{"compound": "Na₈Ti₃SnO₁₂", "space_group": "C2", "method": "WC", "remark": "doubtful: it includes the strain energy of another functional's geometry", "formation energy referenced to the C2/c phases of Na₂TiO₃ and Na₂SnO₃ [meV/atom]": 16.99}